- α-quartz SiO2, Si-site P adjacent to Si-site C, charge 0, spin 1/2, about C1 symmetry, nucleus: O with 1 C at 1.35 Å and 1 Si at 1.61 Å, 1.35 Å from the atom with the most spin: r²SCAN on HSE06 geometries (remark: this charge is never the stable one; in a test radical the isotropic part was over 25% off the all-electron value) a_iso(¹⁷O) -60.1 MHz, ¹⁷O anisotropic hfi parameter (A∥ − a)/2 -14.8 MHz
- alpha-Al2O3 [R-3c, no. 167], H interstitial defect adjacent to O-site N, charge -1, spin 1/2, about C1 symmetry, nucleus: O with 4 Al at 1.87 to 1.99 Å and 1 H at 2.04 Å, 2.04 Å from the atom with the most spin: HSE06 (remark: this charge is never the stable one) a_iso(¹⁷O) -39.7 MHz, ¹⁷O anisotropic hfi parameter (A∥ − a)/2 -9.36 MHz, ¹⁷O CQ 2.26 MHz, asymmetry parameter of the electric-field-gradient (EFG) tensor 0.47, N↑ − N↓ in the atom's Voronoi cell 0.051 electrons, site-projected net spin of s character (PAW sphere) 0.005 electrons
- beta-Ga2O3, Ga-site Fe, charge +1, spin 2, on the Ga site with 6 O at a mean 2.00 Å, about C1 symmetry, nucleus: O with 1 Fe at 1.84 Å and 2 Ga at 1.90 to 2.06 Å, 1.84 Å from the atom with the most spin: HSE06 (remark: the ground state is unsure) a_iso(¹⁷O) -7.11 MHz, ¹⁷O anisotropic hfi parameter (A∥ − a)/2 4.27 MHz, ¹⁷O CQ 5.99 MHz, asymmetry parameter of the electric-field-gradient (EFG) tensor 0.88, N↑ − N↓ in the atom's Voronoi cell 0.035 electrons, site-projected net spin of s character (PAW sphere) 0.003 electrons
- monoclinic HfO2 [P21/c, no. 14], missing O atom adjacent to a missing Hf atom, charge -1, spin 1/2, on the O site with 3 Hf at a mean 2.08 Å, about C1 symmetry, nucleus: O with 2 Hf at 2.12 to 2.19 Å, with the most spin: r²SCAN on HSE06 geometries (remark: this charge is never the stable one; in a test radical the isotropic part was over 25% off the all-electron value) a_iso(¹⁷O) -96.1 MHz, ¹⁷O anisotropic hfi parameter (A∥ − a)/2 -123 MHz
- HfSiO4 [I41/amd], Al on Si's site, charge +1, spin 1, about C2 symmetry, nucleus: O with 1 Si at 1.63 Å and 2 Hf at 2.11 to 2.32 Å, 2.75 Å from the atom with the most spin, mean of 2 alike: PBEsol on HSE06 geometries (remark: a lower, rearranged state exists; not a gapped ground state in this method) a_iso(¹⁷O) -1.54 MHz, ¹⁷O anisotropic hfi parameter (A∥ − a)/2 -2.64 MHz, ¹⁷O CQ 2.50 MHz, N↑ − N↓ in the atom's Voronoi cell 0.044 electrons
- ZnO, Zn-site vanadium, charge +2, spin 1/2, about Cs symmetry, nucleus: O with 1 V at 1.82 Å and 3 Zn at 2.10 Å, 1.82 Å from the atom with the most spin: DD-PBE0 on HSE06 geometries a_iso(¹⁷O) 2.34 MHz, ¹⁷O anisotropic hfi parameter (A∥ − a)/2 -6.80 MHz, ¹⁷O CQ 1.38 MHz, N↑ − N↓ in the atom's Voronoi cell 0.017 electrons
- cubic Y2O3, missing O atom, charge -1, spin 1/2, about C1 symmetry, nucleus: O with 4 Y at 2.24 to 2.30 Å, 4.32 Å from the atom with the most spin: r²SCAN on HSE06 geometries (remark: in a test radical the isotropic part was over 25% off the all-electron value) a_iso(¹⁷O) -11.3 MHz, ¹⁷O anisotropic hfi parameter (A∥ − a)/2 -2.21 MHz
- sinoite (Si2N2O), missing Si atom, charge -1, spin 1/2, about C1 symmetry, nucleus: O with 2 Si at 1.62 to 1.63 Å, 2.64 Å from the atom with the most spin: HSE06 (remark: this charge is never the stable one) a_iso(¹⁷O) -6.48 MHz, ¹⁷O anisotropic hfi parameter (A∥ − a)/2 -6.46 MHz, ¹⁷O CQ -5.23 MHz, asymmetry parameter of the electric-field-gradient (EFG) tensor 0.25, N↑ − N↓ in the atom's Voronoi cell 0.034 electrons, site-projected net spin of s character (PAW sphere) 0.001 electrons